r2SCAN run on diamond cubic Si [Fd-3m, No. 227], (C(i)–N(i)) defect complex, total magnetic moment 1 μB for q = 0 and 0 μB for q = -1 (remark: from an extrapolated curve; such barriers missed their lab check, and real ones can be far lower) finished: hole capture barrier Eb (classical, CCD, initial charge state q = -1) = 1.67 eV
HSE06 run on beta-Ga2O3, point defect P(O), on the O site with 4 Ga neighbours at a mean 2.01 Å, and after taking an electron on the O site with 3 Ga neighbours at a mean 1.87 Å, net spin 0 μB at charge +7 and 1 μB at charge +6 (remark: it has rearranged away from the named sites; the same atoms are lower as another defect; one charge is never the lowest (negative U); an unsure charge correction; one vibration describes it poorly; the host also self-traps holes; such barriers missed their lab check, and real ones can be far lower) finished: hole capture barrier Eb (classical, CCD, initial charge state q = +6) = 0.41 eV
r2SCAN run on θ-Al2O3, point defect Mg(Al), Al site with O coordination number 6 and average bond distance 1.93 Å, supercell moment 1 μB for charge 0, 0 μB for charge -1 (remark: depends on the cell's size; from an extrapolated curve; such barriers missed their lab check, and real ones can be far lower) finished: hole capture barrier Eb (classical, CCD, initial charge state q = -1) = 0.02 eV, Marcus barrier for valence-band hole capture by the -1 charge state = 0.02 eV
HISS run on HfZrO4 [Pc], N on O's site, on the O site with 1 Hf + 2 Zr neighbours at a mean 2.11 Å, net spin 0 μB at charge +3 and 1 μB at charge +2, in a metastable form at charge +2 (remark: it has rearranged away from the named sites; a lower electronic state was found; the carrier changes its orbital on the way; one vibration describes it poorly; the host also self-traps holes; such barriers missed their lab check, and real ones can be far lower) finished: hole capture barrier Eb (classical, CCD, initial charge state q = +2) = 0.11 eV, Marcus barrier for valence-band hole capture by the +2 charge state = 0.09 eV
HSE06 run on 4H-SiC, point defect Ru(i), net spin moment: 1 μB for charge +1, 0 μB for charge 0, metastable defect configuration for charge +1 (remark: one charge is never the lowest (negative U); such barriers missed their lab check, and real ones can be far lower) finished: classical barrier for electron capture at charge state +1 (configuration-coordinate diagram) = 0.69 eV, Marcus-theory energy barrier to electron capture, initial charge +1 = 0.79 eV, Marcus barrier for valence-band hole capture by the 0 charge state = 0.62 eV